Simulation summary

crystal  symmetry  case  functional  mean electronic relative permittivity
ScGaN2  R-3m  at the lattice parameters of ScAlN2  DFT (PBE)  8.648